Formula; Symmetry; Case; Theory; Remark; ²⁷Al isotropic hyperfine coupling constant [MHz]; Axial part b of the aluminum-27 hyperfine interaction (A∥ = A_iso + 2b) [MHz]
alpha-Al2O3; R-3c; interstitial Al, charge -2, spin 1/2, about C3 symmetry, nucleus: Al with 3 O at 1.80 Å and 1 Al at 2.25 Å, part of the defect, 2.42 Å from the atom with the most spin; DFT-HSE06; "the state is in doubt; the isotropic part lacks core polarization"; 419; 43.4